First-principles data

Formula  Symmetry  Case  Method  Remark  Density of states at the Fermi level [states/eV per atom]
BiHgRb2F6  Fm-3m, #225  -  WC  -  0.327
PbZrS  P4/nmm, #129  -  DFT-r2SCAN  doubtful  0.307
LuAuSn  P63mc  at 4.5 GPa  DFT-PBE  -  0.148
MoNbS4  P-6m2, #187  -  r²SCAN+D3(BJ)-ATM  -  0.430